With LAK on r2SCAN geometries, we obtain for an O atom (bonded to 3 In and 1 Zn at 2.08 to 2.36 Å) in amorphous phase of In-Ga-Zn-O with 3:2:1 cation stoichiometry (defect-free, quenched sample 5) (remark: such values missed their lab check; a learned potential made the glass) a quadrupole coupling C_Q of ¹⁷O of 3.26 MHz.

With HSE06 on r2SCAN geometries, we obtain for an O atom (bonded to 2 In and 1 Ga; 2.77 Å from the defect) at interstitial H (charge -1; as H on metal; nearest metals Ga at 1.6 Å, Ga at 2.0 Å, Ga at 2.9 Å, Ga at 3.0 Å and In at 3.1 Å) in amorphous oxide of In and Ga in the atomic ratio 1:2 (remark: such values missed their lab check; a learned potential made the glass; usually not the lowest form at this charge) a quadrupole coupling C_Q of ¹⁷O of 5.22 MHz.

With r2SCAN with semicore states, we obtain for an O atom (bonded to 1 In, 1 Ga and 1 Zn at 1.88 to 2.04 Å) in amorphous phase of In-Ga-Zn-O with 1:4:1 cation stoichiometry (defect-free, quenched sample 7) (remark: such values missed their lab check; a learned potential made the glass) a quadrupole coupling C_Q of ¹⁷O of 4.30 MHz.

Calculations on an O atom (neighbours Ga at 1.83 Å (which has 4 O), Ga at 1.92 Å (4 O), Ga at 1.96 Å (5 O), Zn at 2.39 Å (5 O); 3.71 Å from the defect) at an O vacancy (charge +2; the missing O was bonded to 3 Ga; nearest metals Ga at 1.9 Å, Ga at 2.6 Å, Ga at 2.8 Å, Ga at 3.0 Å and Ga at 3.0 Å) in amorphous oxide of Ga and Zn in the atomic ratio 5:1 with HSE06 on r2SCAN geometries (remark: such values missed their lab check; a learned potential made the glass; includes a lasting rearrangement of the glass; the sign means little, as η is near 1) yield a quadrupole coupling C_Q of ¹⁷O of -3.41 MHz and a field-gradient asymmetry η of 1.

With HSE06 on r2SCAN geometries, we obtain for an O atom (bonded to 2 In and 1 Ga; 2.74 Å from the defect) at an O vacancy holding two H (charge 0; as two H on metals; the missing O was bonded to 2 In and 2 Ga; nearest metals In at 1.9 Å, Ga at 2.1 Å, In at 2.1 Å, Ga at 2.9 Å and Ga at 3.4 Å) in amorphous oxide of In and Ga in the atomic ratio 2:1 (remark: such values missed their lab check; a learned potential made the glass; includes a lasting rearrangement of the glass) a quadrupole coupling C_Q of ¹⁷O of 3.09 MHz.

Calculations on an O atom (bonded to 1 In and 2 Ga at 1.84 to 2.15 Å) in amorphous phase of In-Ga-Zn-O with 2:3:1 cation stoichiometry (defect-free, quenched sample 5) with LAK on r2SCAN geometries (remark: such values missed their lab check; a learned potential made the glass) yield a quadrupole coupling C_Q of ¹⁷O of 4.64 MHz.

Calculations on an O atom (bonded to 4 Zn; 3.75 Å from the defect) at an O vacancy (charge 0; the missing O was bonded to 3 Ga; nearest metals Ga at 1.5 Å, Ga at 1.9 Å, Ga at 2.1 Å, Zn at 3.2 Å and Zn at 3.6 Å) in amorphous oxide of Ga and Zn in the atomic ratio 1:1 with DFT-r2SCAN (remark: such values missed their lab check; a learned potential made the glass; includes a lasting rearrangement of the glass) yield a quadrupole coupling C_Q of ¹⁷O of 2.52 MHz and a field-gradient asymmetry η of 0.74.